[PBEsol] tetragonal LaAg6Si2 (P4/mmm, No. 123): bulk modulus = 110 GPa
[PBEsol] NaHg2GaO4 (I-42m): bulk modulus = 79 GPa
[PBEsol] cubic LiInGe (F-43m, No. 216), on the lattice of LiInSn: bulk modulus = 19 GPa
[MACE-MPA-0 (machine-learned potential)] monoclinic Na2SiSe3 (P21/c, No. 14): bulk modulus = 19 GPa
[PET-OMat-S (machine-learned potential)] ceria (CeO2): bulk modulus = 174 GPa; vs measured: bulk modulus = 230 GPa (cerianite, powder, isothermal, K' assumed 4, diamond anvil cell XRD)
[MACE-MPA-0 (machine-learned potential)] tetragonal TaPt6Sn (P4/mmm, No. 123): bulk modulus = 213 GPa
[PET-OMAD-S (machine-learned potential)] Pd5AuSn3 (P63/mcm): bulk modulus = 145 GPa
[PBEsol] monoclinic CsGaSe2 (C2/c, No. 15): bulk modulus = 14 GPa
[LDA] cubic RbBaP (F-43m, No. 216): bulk modulus = 27 GPa
[r2SCAN] monoclinic GaAlBAs3 (Cm, No. 8), on the lattice of GaAlBP3: bulk modulus = 148 GPa
[PET-OMat-S (machine-learned potential)] Al3CoNi (P3m1): bulk modulus = 135 GPa
[PET-OMat-S (machine-learned potential)] InAl7As7Bi (Cm): bulk modulus = 60 GPa
[EAM (force field)] hexagonal WPt5 (P-62m, No. 189): bulk modulus = 229 GPa
[MACE-MPA-0 (machine-learned potential)] monoclinic PtAgCu2 (P2/m, No. 10): bulk modulus = 143 GPa
[PET-OMAD-S (machine-learned potential)] triclinic AuCu2GaS4 (P1, No. 1): bulk modulus = 87 GPa
[HSE06] monoclinic SrSbO3 (C2/m, No. 12): bulk modulus = 143 GPa
[SOGGA] trigonal Cd5ZnSe4Te2 (P3m1, No. 156): bulk modulus = 50 GPa
[PBEsol] LaInHgS3 (Cmcm): bulk modulus = 30 GPa
[MACE-MPA-0 (machine-learned potential)] trigonal Ca4TaNbO9 (P3c1, No. 158): bulk modulus = 109 GPa
[WC] GeTe2 (I-42d): bulk modulus = 24 GPa
[PET-OMat-S (machine-learned potential)] Fe5CoMn6 (Immm): bulk modulus = 144 GPa
[PET-OMat-S (machine-learned potential)] orthorhombic Ni2Co3Ga (Cmmm, No. 65): bulk modulus = 174 GPa
[SevenNet-0 (machine-learned potential)] rhombohedral CaBi2GeO6 (R3, No. 146): bulk modulus = 83 GPa
[r2SCAN] hexagonal Zr4PbC2Se (P-6m2, No. 187), on the lattice of Zr4SnC2Se: bulk modulus = 149 GPa